[DFT-r2SCAN] Nb2RuAl3 in P63/mmc, #194: calculated Eg = 0.00 eV
[SG4] Ti4Mo4C3N5 in P3m1, #156, substitutional W on the Mo site (WMo) (site 2 of 4), 8.33% W: density of states within about 0.4 eV of the Fermi energy = 0.507 states/eV per atom
[DFT-HSE06] Cs2PdTe2 in Immm, (010) surface, 16.4 Å film: surface energy per unit area = 0.31 J/m²
[MS-PBEl] BiBO3 in P21/c, #14: calculated direct band gap = 3.426 eV
[DFT-r2SCAN] TaWMo2N4 in P-3m1: a = 2.854 Å, lattice constant c = 11.56 Å
[DFT-PBEsol] SrInSn4 in Immm, #71: θD from the mean sound velocity = 190.8 K
[DFT-r2SCAN] Cu2SiSe3 in Cc, #9, (010) surface plane, 17.4 Å film: ionization energy = 5.19 eV
[r2SCAN+rVV10] RhNiAl2 in P4/mmm, neutral Al-on-Ni antisite (next to 8 Al, 1 Ni and 5 Rh), 24-atom cell (remark: doubtful: the average over energy may be far from the value at the Fermi level itself, and can even change the other way): density of states within about 0.4 eV of the Fermi energy = 0.447 states/eV per atom